Computed values

formula; theory; remark; refractive index at 1550 nm
non-crystalline Se-Sb-Si-Ge (22 at.% Sb, 19 at.% Si and 12 at.% Ge, balance Se); r2SCAN with HSE06's shift; a learned potential made the glass; 3.098
non-crystalline S-Se-Ge (23 at.% Se and 16 at.% Ge, balance S); r2SCAN with HSE06's shift; a learned potential made the glass; 2.165